Calculated properties

Ni3In (space group Pm-3m, #221) by PBEsol => electronic DOS in a window of about ±0.2 eV centered on the Fermi energy 1.035 states/eV per atom, mean carrier speed at the Fermi energy 2.305 10⁵ m/s, electron spin polarization in an energy window around EF -46.23 %, maximum spin magnetic moment on a single atom 0.247 μ_B
In2SeS (space group P63mc, #186), tin on the indium site (SnIn) (site 1 of 4), substituted fraction x = 1/24 by HSE06+D3(BJ) => calculated largest gap near EF 0.868 eV, calculated energy gap between occupied and unoccupied states 0.000 eV
CuTa2O6(100) slab (space group P-1, #2), 10.9 Å thin film by PBEsol (remark: not the ground state) => surface energy 0.84 J m⁻²
PbSi2C3 (space group P3m1, #156), neutral vacant silicon site (VSi) (site 1 of 4), relative to the pure elements, supercell of 36 atoms by rSCAN (remark: doubtful: it includes the strain energy of another functional's geometry) => formation energy 2.66 eV